Simulation summary

Crystal, Space group, expt., Method, Remark, Result
cubic La4MgRu, #216, -, r²SCAN, -, ΔH_f -0.2 eV/atom
K4Pt3S5, P63/mcm, -, r²SCAN, -, bulk modulus B 30 GPa
NaLi11Ag6BiSb5, P-4m2, -, "Meep, on r²SCAN with the gap of HSE06", a lower bound, wire-grid polarisation extinction ratio for 365 nm light 67.6 dB
rhombohedral PbTiO3, #148, PbTiO3 (P4mm): density = 7.9 g/cm³ (single crystal), r²SCANh, -, calculated minimum vertical gap between the valence and conduction bands 3.71 eV; calculated E_gap with SO coupling 3.05 eV; crystallographic density D_x 6.10 g/cm3; signed distance to the hull of all other phases (positive above) 11 meV per atom